At the DFT-PBEsol level, RuPd2NiGe2 (P4/nmm) shows a near-Fermi-level density of states (DOS, window half-width ≈ 0.4 eV) of 0.613 states/eV per atom.
According to DFT-PBE, KIn3 (110) (No. 225) (8.0 Å thick) has a work function of 2.90 eV.
At the DFT-PBE level, AlZr (No. 187) shows a near-Fermi-level density of states (DOS, window half-width ≈ 0.4 eV) of 1.011 states/eV per atom.
According to DFT-PBE, HfTiGe2Si2 (No. 5) has an enthalpy of formation of -0.44 eV per atom.